- C7H6FN3O4S2 (P1), +1.2% equibiaxial strain in (001): HSE06+D3 calculated lowest direct bandgap 4.749 eV
- CdHg4Se3Te2 (Cm): HISS volume 31.0 Å³/atom